DFT results

| Compound | Case | Theory | Remark | Result |
|---|---|---|---|---|
| amorphous In-Zn oxide (In:Zn = 1:2) | Zn atom (bonded to 3 O and 1 H; to 4 O without the defect; 1.80 Å from the defect) at an O vacancy holding two H (charge 0; as two H on metals; the missing O was bonded to 1 In and 3 Zn; nearest metals Zn at 1.9 Å, Zn at 2.0 Å, In at 2.1 Å, Zn at 2.7 Å and Zn at 2.9 Å) | HSE06 on r2SCAN geometries | such values missed their lab check; a learned potential made the glass | ⁶⁷Zn quadrupolar coupling constant C_Q -29.6 MHz |
| amorphous indium gallium zinc oxide with an atomic ratio of In:Ga:Zn = 1:1:4 | Zn atom (bonded to 4 O at 1.91 to 2.08 Å), defect-free, quenched sample 6 | HSE06 on r2SCAN geometries | such values missed their lab check; a learned potential made the glass | ⁶⁷Zn quadrupolar coupling constant C_Q 22.8 MHz |
| amorphous indium zinc oxide with an atomic In:Zn ratio of 1:5 | Zn atom (bonded to 4 O at 1.93 to 2.12 Å), defect-free, quenched sample 4 | r2SCAN | such values missed their lab check; a learned potential made the glass | ⁶⁷Zn quadrupolar coupling constant C_Q 21.4 MHz; EFG asymmetry parameter η 0.18 |
| amorphous indium zinc oxide with an atomic In:Zn ratio of 1:1 | Zn atom (bonded to 4 O; 2.97 Å from the defect) at an O vacancy (charge +2; the missing O was bonded to 2 In and 2 Zn; nearest metals In at 2.4 Å, In at 2.7 Å, Zn at 2.7 Å, Zn at 2.7 Å and Zn at 2.7 Å) | r2SCAN | such values missed their lab check; a learned potential made the glass | ⁶⁷Zn quadrupolar coupling constant C_Q 23.0 MHz; EFG asymmetry parameter η 0.04 |
| amorphous indium gallium zinc oxide with an atomic ratio of In:Ga:Zn = 1:3:6 | Zn atom (bonded to 4 O at 1.90 to 2.04 Å), defect-free, quenched sample 5 | r2SCAN | such values missed their lab check; a learned potential made the glass | ⁶⁷Zn quadrupolar coupling constant C_Q -19.0 MHz; EFG asymmetry parameter η 0.15 |
| amorphous Ga-Zn oxide (Ga:Zn = 2:1) | Zn atom (bonded to 4 O and 1 H; to 4 O without the defect; 1.93 Å from the defect) at an O vacancy holding two H (charge 0; as two H on metals; the missing O was bonded to 2 Ga and 2 Zn; nearest metals Ga at 2.2 Å, Ga at 2.4 Å, Zn at 2.5 Å, Zn at 2.6 Å and Ga at 3.6 Å) | HSE06 on r2SCAN geometries | such values missed their lab check; a learned potential made the glass | ⁶⁷Zn quadrupolar coupling constant C_Q -16.6 MHz |
| amorphous gallium zinc oxide with an atomic Ga:Zn ratio of 1:5 | Zn atom (bonded to 4 O at 1.93 to 2.03 Å), defect-free, quenched sample 7 | r2SCAN | such values missed their lab check; a learned potential made the glass | ⁶⁷Zn quadrupolar coupling constant C_Q 14.4 MHz; EFG asymmetry parameter η 0.28 |
| amorphous indium gallium zinc oxide with an atomic ratio of In:Ga:Zn = 5:1:3 | Zn atom (bonded to 5 O at 2.02 to 2.17 Å), defect-free, quenched sample 6 | r2SCAN | such values missed their lab check; a learned potential made the glass | ⁶⁷Zn quadrupolar coupling constant C_Q 14.9 MHz; EFG asymmetry parameter η 0.82 |
| amorphous indium zinc oxide with an atomic In:Zn ratio of 1:3 | Zn atom (bonded to 4 O; 2.46 Å from the defect) at an O vacancy with one H 3.0 Å away (charge -1; as H on metal; the missing O was bonded to 1 In and 3 Zn; the metals nearest to the vacant site are Zn at 1.4 Å, Zn at 1.5 Å, In at 2.1 Å, Zn at 2.5 Å and Zn at 3.2 Å) | HSE06 on r2SCAN geometries | such values missed their lab check; a learned potential made the glass; it may ionize in a larger cell; metals trap two of the electrons, and in HSE06 such forms are almost never as stable as charge +1; the sign means little, as η is near 1 | ⁶⁷Zn quadrupolar coupling constant C_Q -25.0 MHz |
| amorphous indium gallium zinc oxide with an atomic ratio of In:Ga:Zn = 2:1:3 | Zn atom (bonded to 4 O; 3.00 Å from the defect) (the lower in coupling of 2 such) at interstitial H (charge -1; as a hydroxyl; nearest metals In at 2.5 Å, In at 2.5 Å, Zn at 2.9 Å, In at 2.9 Å and Zn at 3.0 Å) | r2SCAN | such values missed their lab check; a learned potential made the glass; metals trap two of the electrons, and in HSE06 such forms are almost never as stable as charge +1; includes a lasting rearrangement of the glass | ⁶⁷Zn quadrupolar coupling constant C_Q -15.6 MHz; EFG asymmetry parameter η 0.72 |
| amorphous In-Ga-Zn oxide (In:Ga:Zn = 1:1:2) | Zn atom (with a share of the trapped electrons; neighbours O at 1.97, 2.05 and 2.12 Å; nearest metal In at 2.60 Å; 2.46 Å from the defect) at interstitial H (charge -1; as a hydroxyl; nearest metals Zn at 2.5 Å, Zn at 2.5 Å, Zn at 2.7 Å, Ga at 2.8 Å and In at 3.1 Å) | HSE06 on r2SCAN geometries | such values missed their lab check; a learned potential made the glass; it may ionize in a larger cell; metals trap two of the electrons, and in HSE06 such forms are almost never as stable as charge +1; includes a lasting rearrangement of the glass | ⁶⁷Zn quadrupolar coupling constant C_Q 31.3 MHz; EFG asymmetry parameter η 0.69 |
| amorphous indium gallium zinc oxide with an atomic ratio of In:Ga:Zn = 4:1:1 | Zn atom (bonded to 4 O; 3.51 Å from the defect) at an O vacancy holding one H (charge -1; as H on metal; the missing O was bonded to 2 In, 1 Ga and 1 Zn; nearest metals Zn at 2.0 Å, In at 2.2 Å, In at 2.3 Å, Ga at 2.5 Å and Ga at 3.3 Å) | LAK on r2SCAN geometries | such values missed their lab check; a learned potential made the glass; it may ionize in a larger cell; metals trap two of the electrons, and in HSE06 such forms are almost never as stable as charge +1 | ⁶⁷Zn quadrupolar coupling constant C_Q 14.7 MHz |
| amorphous gallium zinc oxide with an atomic Ga:Zn ratio of 1:2 | Zn atom (bonded to 4 O; 2.76 Å from the defect) at an O vacancy (charge +2; the missing O was bonded to 1 Ga and 3 Zn; nearest metals Zn at 2.5 Å, Zn at 2.7 Å, Zn at 2.8 Å, Zn at 2.9 Å and Ga at 3.0 Å) | LAK on r2SCAN geometries | such values missed their lab check; a learned potential made the glass; includes a lasting rearrangement of the glass | ⁶⁷Zn quadrupolar coupling constant C_Q 36.8 MHz |
| InGaZnO4 (amorphous, low density, 5.24 g/cm³) | Zn atom (bonded to 4 O; 3.14 Å from the defect) at an O vacancy with one H 2.5 Å away (charge -1; as H on metal; the missing O was bonded to 2 In and 2 Zn; the metals nearest to the vacant site are In at 1.7 Å, Zn at 1.8 Å, In at 2.1 Å, Zn at 2.3 Å and Ga at 3.4 Å) | r2SCAN | such values missed their lab check; a learned potential made the glass; it may ionize in a larger cell; metals trap two of the electrons, and in HSE06 such forms are almost never as stable as charge +1 | ⁶⁷Zn quadrupolar coupling constant C_Q -23.8 MHz; EFG asymmetry parameter η 0.26 |
| amorphous indium gallium zinc oxide with an atomic ratio of In:Ga:Zn = 3:1:1 | Zn atom (bonded to 4 O; 3.32 Å from the defect) at an O vacancy (charge +2; the missing O was bonded to 2 In and 1 Ga; nearest metals Ga at 2.1 Å, In at 2.2 Å, In at 2.3 Å, In at 3.2 Å and Zn at 3.3 Å) | HSE06 on r2SCAN geometries | such values missed their lab check; a learned potential made the glass; includes a lasting rearrangement of the glass | ⁶⁷Zn quadrupolar coupling constant C_Q 28.0 MHz |
| amorphous indium gallium zinc oxide with an atomic ratio of In:Ga:Zn = 2:1:2 | Zn atom (bonded to 4 O; 3.04 Å from the defect) at interstitial H (charge -1; as H on metal; nearest metals Zn at 1.6 Å, Ga at 2.9 Å, In at 3.0 Å, Zn at 3.0 Å and In at 3.5 Å) | LAK on r2SCAN geometries | such values missed their lab check; a learned potential made the glass; usually not the lowest form at this charge | ⁶⁷Zn quadrupolar coupling constant C_Q -21.5 MHz |